Calculated properties

CoPdNi [No. 107]
functional: PBE
density of states N(E) averaged over approximately E_F ± 0.2 eV: 1.041 states/eV per atom
mean Fermi velocity ⟨v_F⟩: 3.161 10⁵ m/s
spin polarization near the Fermi level: -69.18 %
largest single-site spin moment (m_max): 1.819 Bohr magnetons